{"formula": "m-ZrO2", "case": "As_{Zr}, charge 0, spin 1/2, about C1 symmetry, nucleus: O with 3 Zr at 2.10 to 2.18 Å, 2.62 Å from the atom with the most spin", "xc": "DD-PBE0 on HSE06 geometries", "remark": "this charge is never the stable one", "Fermi contact hyperfine coupling a_iso of ¹⁷O [MHz]": -40.5, "uniaxial hyperfine constant b of the oxygen-17 nucleus (A∥ = a + 2b) [MHz]": -12.9, "quadrupolar coupling constant χ of oxygen-17 [MHz]": -0.79, "site spin magnetisation (Voronoi-cell integration) [electrons]": 0.085}